DFT results

r2SCAN+rVV10 run on silver (001)/polar orthorhombic hafnia-type hafnium oxide (100) interface finished: equilibrium interface separation d_eq = 2.09 Å
r2SCAN+rVV10 run on Pt(001) on AlF3(11−20) (rhombohedral trifluoride structure) finished: equilibrium interface separation d_eq = 2.70 Å
r2SCAN+rVV10 run on nickel (111)/α-cristobalite-type silica (001) interface finished: equilibrium interface separation d_eq = 1.45 Å
r2SCAN+rVV10 run on indium (101)/lithium niobate (11−20) interface finished: equilibrium interface separation d_eq = 2.37 Å